{"formula": "rearranged NH2/NH-functionalized a-Si3N4 surface", "case": "recoil ejection of Si(NH2) from the surface, one run with Si(NH2) recoiling as a unit at an initial 15.18 eV along the outward normal, bound to the surface by 3 Si–N bonds, its Si starting 2.25 Å below the uppermost atom, 1.16 nm² supercell at 0 K", "xc": "r²SCAN molecular dynamics", "remark": "a learned potential made the glass", "magnetic moment enclosed by the atom-centred spheres of the Si(NH2) at a simulation time of 6.63 fs [Bohr magnetons]": 0.00, "magnetic moment enclosed by the atom-centred spheres of the Si(NH2) at a simulation time of 14.79 fs [Bohr magnetons]": 0.00, "magnetic moment enclosed by the atom-centred spheres of the Si(NH2) at a simulation time of 24.56 fs [Bohr magnetons]": 0.23, "magnetic moment enclosed by the atom-centred spheres of the Si(NH2) at a simulation time of 43.01 fs [Bohr magnetons]": 0.45, "magnetic moment enclosed by the atom-centred spheres of the Si(NH2) at a simulation time of 70.24 fs [Bohr magnetons]": 0.38, "magnetic moment enclosed by the atom-centred spheres of the Si(NH2) at a simulation time of 97.23 fs [Bohr magnetons]": 0.36}